Simulation summary

r2SCAN run on Zr7N8 (space group P-1), H_i center (remark: in a cell of 15 atoms) finished: binding energy of an extra hydrogen atom to the host lattice = -0.43 eV, volume change on inserting one H atom = 1.6 Å^3
r2SCAN run on Mn5GeSi2 (space group Amm2), H_i center finished: binding energy of an extra hydrogen atom to the host lattice = -0.04 eV, volume change on inserting one H atom = -0.3 Å^3